Ag2LaSb2Sr [P-3m1, no. 164] / DFT (LDA) / density of states within about 0.2 eV of the Fermi level 0.379 states/eV per atom